Task: estimate the DFT (PBE) result for manganese selenide (No. 166) (biaxial ε∥ = +1%, (0001) plane).
Answer: perpendicular strain ε⊥ along the (0001) normal -0.897 %

Task: estimate the DFT (PBEsol) result for Ge3Si3N8 (P-6) (+2.4% biaxial strain in the (0001) plane).
Answer: perpendicular strain ε⊥ along the (0001) normal -0.918 %

Q: What does PBE+D3(BJ) give for InVP2Br2 (P-6m2) (-1% biaxial strain in the (0001) plane)?
A: The perpendicular strain ε⊥ along the (0001) normal is 0.236 %.

Q: What does DFT (PBEsol) give for hexagonal niobium diboride (biaxial ε∥ = -2.4%, (0001) plane)?
A: The perpendicular strain ε⊥ along the (0001) normal is 2.256 %.

Q: What does DFT (PBEsol) give for ordered In₀.₅Ga₀.₅N (No. 156) (biaxial ε∥ = +1%, (0001) plane)?
A: The perpendicular strain ε⊥ along the (0001) normal is -0.602 %.

Q: What does DFT (PBE) give for Cd3Hg2Zn2Te7 (R3m) (+2.25% biaxial strain in the (0001) plane)?
A: The perpendicular strain ε⊥ along the (0001) normal is -1.566 %.

Task: estimate the DFT (PBEsol) result for ordered Cd₀.₂₅Zn₀.₇₅O (No. 156) (biaxial ε∥ = +1.5%, (0001) plane).
Answer: perpendicular strain ε⊥ along the (0001) normal -1.508 %

Task: estimate the rev-vdW-DF2 result for SnBi₄Te₇ (No. 164) (biaxial ε∥ = +1.5%, (0001) plane).
Answer: perpendicular strain ε⊥ along the (0001) normal -1.704 %